monoclinic FeRu5Sn6 in C2/m
functional: SevenNet-l3i5 (machine-learned potential)
volume: 19.6 Å³ per atom

HfZr4Hg in P4/mmm
functional: DFT (LDA)
formation energy per atom: -0.13 eV per atom